First-principles data

monoclinic GaAl3N2As2 (#6), neutral V_Ga defect, 32-atom cell
functional: HISS+SOC
density of states within about 0.4 eV of the Fermi level: 0.135 states/eV per atom

trigonal NiCu2 (#164), (0001) surface plane, 18.4 Å film
functional: LDA
density of states within about 0.2 eV of the Fermi level: 0.604 states/eV per atom